Simulation summary

| Formula | System | Method | Remark | Result |
|---|---|---|---|---|
| amorphous Al2O3 with 7.2 OH per nm² | reaction PH2(tBu) → PH(tBu)* + H* (PH2(tBu) = (tert-butyl)phosphine), 1.11 nm² cell | r2SCAN+rVV10 | one patch of a glass that a learned potential made; the slab has a lower form | dTS(P–O) of the bond formed in the reaction 1.87 Å; dTS(H–Al) of the bond formed in the reaction 1.69 Å; dTS(P–H) of the bond cleaved in the reaction 1.85 Å; lower bound on the imaginary frequency of the transition state 98 cm⁻¹ |
| bare (0001) face of ruthenium | reaction PC4H11O3* + PC4H10O3* → P2C8H19O5* + H2O* at a full inhibitor layer of butylphosphonic acid (bound by BuPO3H2 → PC4H10O3* + ½ H2; 5.7 per nm²), 1.57 nm² cell | r2SCAN+rVV10 | other bonds change too | dTS(P–O) of the bond cleaved in the reaction 2.12 Å; lower bound on the imaginary frequency of the transition state 242 cm⁻¹; ZPE correction to Ea -0.04 eV |